- ZrO2 in the polar orthorhombic Pca2_1 structure with Y replacing 6.25% and Gd replacing 6.25% of the cations, charge-balanced by vacancies on 3.12% of the O sites, no applied stress, random alloy modelled by one Zr28Y2Gd2O62 SQS, single-domain, axis convention: 1 the longest axis, 3 parallel to P on the fluorite-referenced branch: HSE06 (remark: not checked against measurements; a more distorted form of the stress-free polar phase is lower) piezoelectric strain coefficient d33 -0.8 pm/V, piezoelectric strain coefficient d31 -0.9 pm/V, piezoelectric strain coefficient d32 -2.3 pm/V, piezoelectric strain coefficient d15 -0.7 pm/V, piezoelectric strain coefficient d24 9.9 pm/V, effective piezoelectric coefficient d33,f of a clamped film along c -1.86 pm/V
- Hf0.5Zr0.5O2 in the polar orthorhombic Pca2_1 structure with La replacing 6.25% and Ge replacing 3.12% of the cations, charge-balanced by vacancies on 1.56% of the O sites, no applied stress, random alloy modelled by one Zr15Hf14La2GeO63 SQS, single-domain, axis convention: 1 the longest axis, 3 parallel to P on the fluorite-referenced branch: r2SCAN (remark: not checked against measurements) piezoelectric strain coefficient d33 -1.4 pm/V, piezoelectric strain coefficient d31 -3.8 pm/V, piezoelectric strain coefficient d32 -1.8 pm/V, piezoelectric strain coefficient d15 -2.5 pm/V, piezoelectric strain coefficient d24 9.7 pm/V, effective piezoelectric coefficient d33,f of a clamped film along c -3.14 pm/V
- Sn-doped polar orthorhombic HfO2 (Pca2₁) with Sn on 12.5% of cation sites, no applied stress, random alloy modelled by one Hf28Sn4O64 SQS, single-domain, axis convention: 1 the longest axis, 3 parallel to P on the fluorite-referenced branch: r2SCAN+rVV10 (remark: not checked against measurements) piezoelectric strain coefficient d33 -3.2 pm/V, piezoelectric strain coefficient d31 -6.6 pm/V, piezoelectric strain coefficient d32 -1.1 pm/V, piezoelectric strain coefficient d15 -4.5 pm/V, piezoelectric strain coefficient d24 4.4 pm/V, effective piezoelectric coefficient d33,f of a clamped film along c -4.93 pm/V
- wurtzite GaN alloyed with Be and Sn at 4.17% and 4.17% of the cation sites, respectively, σ = 0, monodomain, single SQS configuration, Ga44Be2Sn2N48: PBEsol (remark: the same calculation in r2SCAN+rVV10 missed its lab check) piezoelectric strain coefficient d33 2.8 pm/V, piezoelectric strain coefficient d31 -1.5 pm/V, piezoelectric strain coefficient d15 -3.2 pm/V, effective piezoelectric coefficient d33,f of a clamped film along c 2.03 pm/V